Calculated properties

Q: What does DFT-HSE06 give for orthorhombic Rb₂ZrO₃ in Cmcm, #63?
A: The theoretical bandgap is 5.1 eV.

Task: estimate the DFT-r2SCAN result for hexagonal CaNi₄B in P6/mmm, #191.
Answer: E_form -0.3 eV atom⁻¹

Task: estimate the DFT-HSE06 result for Ca3CTe in Pm-3m.
Answer: theoretical min. direct gap 0.07 eV, calculated density 3.41 g/cm^3 and ΔE vs. competing phases 198 meV atom⁻¹

Q: What does r²SCAN+rVV10 give for LiAlCl4 in P2/c?
A: The calculated density is 2.47 g/cm^3 and the cohesive energy Ec is 3.67 eV atom⁻¹.

Task: estimate the DFT-r2SCAN result for rhombohedral Ti₅Ru₆Sb₃ in R3m, #160 (wavelength: 633, thickness: 10).
Answer: C* 1, flat-surface solar absorptance 47 %, luminous transmittance in daylight (10 nm film) 14 %, spectral width of the hyperbolic region 0.00 eV and difference in %R between polarizations (λ = 633 nm) 2 points

Q: What does r²SCAN, from the optical spectrum give for orthorhombic Bi₂O₂(BO₃) in Cmc2₁, #36?
A: The plasma frequency of the Drude term is 2.19 eV.

Task: estimate the DFT-r2SCAN result for K3Pd7B2 in R-3m.
Answer: mean atomic volume 18 A^3/atom

Q: What does DFT-r2SCAN give for Na2SrPt3H9 in P-3m1?
A: The magnetic moment is 0.0 Bohr magnetons per atom.

Q: What does DFT-PBEsol give for orthorhombic CuZn₃ in Cmcm, #63?
A: The constant-volume pressure rise per kelvin at 300 K from DFT-PBEsol is 7.04 MPa/K.

Q: What does HSE06, on the structure from r²SCAN+rVV10 give for triclinic TlTaBr₅Cl₃ in P1, #1?
A: The high-frequency dielectric constant (HSE06) is 4.39.

Q: What does DFT-PBEsol give for CrB-type ScSi in Cmcm, #63?
A: The e-ph-limited resistivity at 300 K, minimised over current direction is 8.58 μΩ-cm, the ρ_max/ρ_min over crystal directions is 5.23, the phonon contribution to the electrical resistivity at 77 K (Ziman formula) is 1.42 μΩ-cm, the temperature coefficient of resistivity (TCR) due to electron-phonon scattering at 300 K is 0.41 % per K, the Drude relaxation time at 300 K is 18.2 fs and the plasma frequency (PBEsol) is 3.94 eV.

Task: estimate the DFT-PBE result for hexagonal AcAu₂ in P6/mmm, #191 (wavelength: 633, thickness: 10).
Answer: yellowness (b*) 35, C* 35, flat-surface solar absorptance 34 %, luminous transmittance T_lum at a film thickness of 10 nm 51 % and spectral width of the hyperbolic region 0.00 eV

Q: What does DFT-r2SCAN give for orthorhombic RbCuH₂ in Immm, #71?
A: The E_form is -0.2 eV atom⁻¹.

Q: What does DFT-PBEsol give for hexagonal AuBi in P6₃/mmc, #194?
A: The electron-phonon-coupling-weighted log-average phonon energy is 6.1 meV, the intrinsic London penetration depth is 30 nm, the coherence length ξ of the defect-free superconductor is 881 nm, the superconducting gap anisotropy on the Fermi surface is 20 % and the product λ⟨ω²⟩ of EPC constant and mean square phonon frequency is 36 meV².

Task: estimate the DFT-r2SCAN result for SrCaN in R3m.
Answer: 300 K resistivity of 8-nm-wide square nanowires calculated with the r²SCAN functional 27.0 μΩ-cm

Task: estimate the DFT-PBEsol result for hexagonal LaMg₃Zn₂ in P6/mmm, #191.
Answer: theoretical bandgap 0.0 eV

Q: What does r²SCAN+D4 give for orthorhombic ScZr₂O₅Br in Pmmn, #59?
A: The lowest Γ-point optical vibrational wavenumber is -58 cm⁻¹ and the highest Γ-point phonon frequency including LO–TO splitting is 719 cm⁻¹.

Task: estimate the DFT-HSE06 result for tetragonal GaAlTeO₆ in P4₂nm, #102.
Answer: theoretical bandgap 3.8 eV

Task: estimate the DFT-HSE06 result for monoclinic Ca₃MoO₆ in P2₁/c, #14.
Answer: theoretical bandgap 3.9 eV

Task: estimate the vdW-DF3-opt2 result for cubic KCdF3 in Pm-3m.
Answer: theoretical bandgap 3.0 eV

Q: What does a calculation of effective masses (r²SCAN on HSE06's structure, without spin-orbit coupling) give for monoclinic BeGeN₂ in Pm, #6?
A: The effective hole mass mh* along the direction of smallest mass is 0.58 m₀, the hole effective mass in the heaviest direction is 1.98 m₀, the VB1–VB2 splitting at the VBM is 0.10 eV, the minimum interband spacing to the next-higher band over near-edge electron states is 0.73 eV and the minimum splitting between the top two valence bands near the VBM is 0.04 eV.

Q: What does DFT-r2SCAN give for orthorhombic Ag₂SrGeS₄ in I222, #23?
A: The E_form is -0.9 eV atom⁻¹.

Task: estimate the DFT-PBEsol result for rhombohedral Li₂BeSi in R3̄m, #166.
Answer: E_form -0.2 eV atom⁻¹

Q: What does DFT-PBEsol give for orthorhombic La₃Si₃F₂ in Cmcm, #63?
A: The calculated density is 5.54 g/cm^3 and the N(EF) is 0.40 per eV per atom.